Calculations on Ca2AgZn3Sn4 (P-4m2, No. 115) with r2SCAN yield a free-carrier plasma frequency of 4.46 eV, a root-mean-square Fermi velocity of 8.64 ×10⁵ m/s, a resistivity–mean free path product (ρλ) of 23.1 ×10⁻¹⁶ Ω m², a lowest Drude plasma frequency of 2.45 eV, a Drude plasma energy (maximum over directions) of 5.17 eV and a resistivity × MFP along the best axis of 17.6 ×10⁻¹⁶ Ω m².
With r2SCAN, we obtain for La2NiRhZn4 (Amm2, No. 38) a free-carrier plasma frequency of 3.94 eV, a root-mean-square Fermi velocity of 4.88 ×10⁵ m/s, a resistivity–mean free path product (ρλ) of 16.5 ×10⁻¹⁶ Ω m², a lowest Drude plasma frequency of 3.18 eV, a Drude plasma energy (maximum over directions) of 4.81 eV and a resistivity × MFP along the best axis of 11.1 ×10⁻¹⁶ Ω m².
With r2SCAN, we obtain for Mg2Co3Zn (R-3m, No. 166) a free-carrier plasma frequency of 4.99 eV, a root-mean-square Fermi velocity of 5.03 ×10⁵ m/s, a resistivity–mean free path product (ρλ) of 11.8 ×10⁻¹⁶ Ω m², a lowest Drude plasma frequency of 4.96 eV, a Drude plasma energy (maximum over directions) of 5.05 eV and a resistivity × MFP along the best axis of 10.8 ×10⁻¹⁶ Ω m².
Calculations on ZrTi6Bi6 (P6/mmm, No. 191) with r2SCAN yield a free-carrier plasma frequency of 2.80 eV, a root-mean-square Fermi velocity of 3.85 ×10⁵ m/s, a resistivity–mean free path product (ρλ) of 26.0 ×10⁻¹⁶ Ω m², a lowest Drude plasma frequency of 2.77 eV, a Drude plasma energy (maximum over directions) of 2.88 eV and a resistivity × MFP along the best axis of 25.5 ×10⁻¹⁶ Ω m².
Calculations on TaReSi (P-62m) with r2SCAN yield a free-carrier plasma frequency of 2.92 eV, a root-mean-square Fermi velocity of 2.51 ×10⁵ m/s, a resistivity–mean free path product (ρλ) of 16.9 ×10⁻¹⁶ Ω m², a lowest Drude plasma frequency of 2.35 eV, a Drude plasma energy (maximum over directions) of 3.82 eV and a resistivity × MFP along the best axis of 12.1 ×10⁻¹⁶ Ω m².
Calculations on BaPd3Cu2 (P6/mmm) with r2SCAN yield a free-carrier plasma frequency of 3.36 eV, a root-mean-square Fermi velocity of 5.13 ×10⁵ m/s, a resistivity–mean free path product (ρλ) of 24.2 ×10⁻¹⁶ Ω m², a lowest Drude plasma frequency of 3.05 eV, a Drude plasma energy (maximum over directions) of 3.92 eV and a resistivity × MFP along the best axis of 21.7 ×10⁻¹⁶ Ω m².
With r2SCAN, we obtain for Sr2AuGa3Sn4 (P-4m2) a free-carrier plasma frequency of 5.02 eV, a root-mean-square Fermi velocity of 9.68 ×10⁵ m/s, a resistivity–mean free path product (ρλ) of 20.6 ×10⁻¹⁶ Ω m², a lowest Drude plasma frequency of 1.78 eV, a Drude plasma energy (maximum over directions) of 6.01 eV and a resistivity × MFP along the best axis of 14.8 ×10⁻¹⁶ Ω m².
Calculations on Pt5AgP (P4/mmm, No. 123) with r2SCAN yield a free-carrier plasma frequency of 5.41 eV, a root-mean-square Fermi velocity of 4.93 ×10⁵ m/s, a resistivity–mean free path product (ρλ) of 9.26 ×10⁻¹⁶ Ω m², a lowest Drude plasma frequency of 5.19 eV, a Drude plasma energy (maximum over directions) of 5.51 eV and a resistivity × MFP along the best axis of 9.18 ×10⁻¹⁶ Ω m².
With r2SCAN, we obtain for SrScIn2 (P4/mmm) a free-carrier plasma frequency of 4.25 eV, a root-mean-square Fermi velocity of 5.79 ×10⁵ m/s, a resistivity–mean free path product (ρλ) of 17.0 ×10⁻¹⁶ Ω m², a lowest Drude plasma frequency of 3.77 eV, a Drude plasma energy (maximum over directions) of 4.46 eV and a resistivity × MFP along the best axis of 15.3 ×10⁻¹⁶ Ω m².
With r2SCAN, we obtain for SrCa8Ir2 (C2/m, No. 12) a free-carrier plasma frequency of 2.36 eV, a root-mean-square Fermi velocity of 3.37 ×10⁵ m/s, a resistivity–mean free path product (ρλ) of 32.4 ×10⁻¹⁶ Ω m², a lowest Drude plasma frequency of 2.27 eV, a Drude plasma energy (maximum over directions) of 2.40 eV and a resistivity × MFP along the best axis of 30.6 ×10⁻¹⁶ Ω m².
Calculations on TbPt2Si (Pnma, No. 62) with r2SCAN yield a free-carrier plasma frequency of 2.75 eV, a root-mean-square Fermi velocity of 3.66 ×10⁵ m/s, a resistivity–mean free path product (ρλ) of 25.7 ×10⁻¹⁶ Ω m², a lowest Drude plasma frequency of 2.33 eV, a Drude plasma energy (maximum over directions) of 3.04 eV and a resistivity × MFP along the best axis of 22.0 ×10⁻¹⁶ Ω m².
Calculations on Pd3PtAu2 (P4/mmm, No. 123) with r2SCAN yield a free-carrier plasma frequency of 5.81 eV, a root-mean-square Fermi velocity of 5.51 ×10⁵ m/s, a resistivity–mean free path product (ρλ) of 9.72 ×10⁻¹⁶ Ω m², a lowest Drude plasma frequency of 5.24 eV, a Drude plasma energy (maximum over directions) of 6.07 eV and a resistivity × MFP along the best axis of 8.45 ×10⁻¹⁶ Ω m².
With r2SCAN, we obtain for Fe2RuRh9 (P4/mmm, No. 123) a free-carrier plasma frequency of 4.69 eV, a root-mean-square Fermi velocity of 3.47 ×10⁵ m/s, a resistivity–mean free path product (ρλ) of 8.40 ×10⁻¹⁶ Ω m², a lowest Drude plasma frequency of 3.25 eV, a Drude plasma energy (maximum over directions) of 5.26 eV and a resistivity × MFP along the best axis of 6.72 ×10⁻¹⁶ Ω m².
With r2SCAN, we obtain for Mg8Rh2In (C2/m, No. 12) a free-carrier plasma frequency of 4.63 eV, a root-mean-square Fermi velocity of 7.56 ×10⁵ m/s, a resistivity–mean free path product (ρλ) of 18.1 ×10⁻¹⁶ Ω m², a lowest Drude plasma frequency of 4.15 eV, a Drude plasma energy (maximum over directions) of 5.02 eV and a resistivity × MFP along the best axis of 16.1 ×10⁻¹⁶ Ω m².
Calculations on SrAu2Al3 (C2/m, No. 12) with r2SCAN yield a free-carrier plasma frequency of 4.36 eV, a root-mean-square Fermi velocity of 6.27 ×10⁵ m/s, a resistivity–mean free path product (ρλ) of 17.8 ×10⁻¹⁶ Ω m², a lowest Drude plasma frequency of 3.31 eV, a Drude plasma energy (maximum over directions) of 5.66 eV and a resistivity × MFP along the best axis of 11.4 ×10⁻¹⁶ Ω m².
With r2SCAN, we obtain for LaNiGe2 (Cmcm) a free-carrier plasma frequency of 4.19 eV, a root-mean-square Fermi velocity of 5.36 ×10⁵ m/s, a resistivity–mean free path product (ρλ) of 16.0 ×10⁻¹⁶ Ω m², a lowest Drude plasma frequency of 3.24 eV, a Drude plasma energy (maximum over directions) of 4.64 eV and a resistivity × MFP along the best axis of 13.0 ×10⁻¹⁶ Ω m².
With r2SCAN, we obtain for La4Pt (I4/m) a free-carrier plasma frequency of 2.73 eV, a root-mean-square Fermi velocity of 3.53 ×10⁵ m/s, a resistivity–mean free path product (ρλ) of 24.4 ×10⁻¹⁶ Ω m², a lowest Drude plasma frequency of 2.65 eV, a Drude plasma energy (maximum over directions) of 2.87 eV and a resistivity × MFP along the best axis of 21.9 ×10⁻¹⁶ Ω m².
With r2SCAN, we obtain for MgAu2Ga3 (Immm) a free-carrier plasma frequency of 5.25 eV, a root-mean-square Fermi velocity of 8.72 ×10⁵ m/s, a resistivity–mean free path product (ρλ) of 16.5 ×10⁻¹⁶ Ω m², a lowest Drude plasma frequency of 4.16 eV, a Drude plasma energy (maximum over directions) of 6.54 eV and a resistivity × MFP along the best axis of 11.3 ×10⁻¹⁶ Ω m².
Calculations on La2Ni3Ga5 (Ibam, No. 72) with r2SCAN yield a free-carrier plasma frequency of 2.49 eV, a root-mean-square Fermi velocity of 2.98 ×10⁵ m/s, a resistivity–mean free path product (ρλ) of 26.1 ×10⁻¹⁶ Ω m², a lowest Drude plasma frequency of 2.02 eV, a Drude plasma energy (maximum over directions) of 3.07 eV and a resistivity × MFP along the best axis of 18.1 ×10⁻¹⁶ Ω m².
Calculations on Sr2Ni3CuGe4 (P-4m2, No. 115) with r2SCAN yield a free-carrier plasma frequency of 4.67 eV, a root-mean-square Fermi velocity of 5.39 ×10⁵ m/s, a resistivity–mean free path product (ρλ) of 12.8 ×10⁻¹⁶ Ω m², a lowest Drude plasma frequency of 3.58 eV, a Drude plasma energy (maximum over directions) of 5.13 eV and a resistivity × MFP along the best axis of 10.3 ×10⁻¹⁶ Ω m².
With r2SCAN, we obtain for Ti4NbZn (C2/m, No. 12) a free-carrier plasma frequency of 2.63 eV, a root-mean-square Fermi velocity of 2.13 ×10⁵ m/s, a resistivity–mean free path product (ρλ) of 16.7 ×10⁻¹⁶ Ω m², a lowest Drude plasma frequency of 2.30 eV, a Drude plasma energy (maximum over directions) of 3.10 eV and a resistivity × MFP along the best axis of 12.8 ×10⁻¹⁶ Ω m².
With r2SCAN, we obtain for ErPtGa (Pnma, No. 62) a free-carrier plasma frequency of 4.23 eV, a root-mean-square Fermi velocity of 5.27 ×10⁵ m/s, a resistivity–mean free path product (ρλ) of 15.3 ×10⁻¹⁶ Ω m², a lowest Drude plasma frequency of 3.44 eV, a Drude plasma energy (maximum over directions) of 4.67 eV and a resistivity × MFP along the best axis of 12.2 ×10⁻¹⁶ Ω m².
Calculations on Y2Pd4GaSn3 (P-4m2, No. 115) with r2SCAN yield a free-carrier plasma frequency of 4.79 eV, a root-mean-square Fermi velocity of 6.17 ×10⁵ m/s, a resistivity–mean free path product (ρλ) of 13.8 ×10⁻¹⁶ Ω m², a lowest Drude plasma frequency of 3.75 eV, a Drude plasma energy (maximum over directions) of 5.23 eV and a resistivity × MFP along the best axis of 11.6 ×10⁻¹⁶ Ω m².
With r2SCAN, we obtain for CaYPt4 (F-43m) a free-carrier plasma frequency of 4.81 eV, a root-mean-square Fermi velocity of 4.94 ×10⁵ m/s and a resistivity–mean free path product (ρλ) of 11.5 ×10⁻¹⁶ Ω m².